Compound; Symmetry; Theory; Remark; Theoretical band gap [eV]; experiment
Cs4Mg3Cl2F8; Cmce; hybrid DFT (HSE06); -; 7.0; -
Li3Zr4Pt4In3Sn; R3m; HSE06 with spin-orbit coupling; -; 1.4; -
epsilon-MoO3; -; hybrid DFT (HSE06); -; 3.3; MoO3 (Pnma): optical gap = 3.05 eV
indium gallium oxide (In2Ga4O9); P63/mcm; hybrid DFT (HSE06); -; 3.4; -
LiSm3SiSe3S4; P63; hybrid DFT (HSE06); 4f levels left out; 2.4; -
KGeB6; Cmce; hybrid DFT (HSE06); -; 0.0; -
InSbTe; Pnma; hybrid DFT (HSE06); -; 0.8; -
pyrochlore Sn2Ta2O7; -; hybrid DFT (HSE06); -; 2.3; -
TlEu6Ag3Te14; P63/mcm; hybrid DFT (HSE06); -; 1.1; -
LiYMg2Cd4Te8; P-3m1; HSEsol; -; 1.9; -
NiSi5P4; P21; DFT (r2SCAN); -; 0.5; -
barium magnesium cadmium arsenide (Ba3MgCd5As6); P31m; HSE06+D3; -; 1.3; -